First-principles data

Calculations on N substituting for H in δ-TiH2 in Fm-3m (1 in 16) with SevenNet-l3i5 (machine-learned potential) yield a substitution energy of -0.7 eV.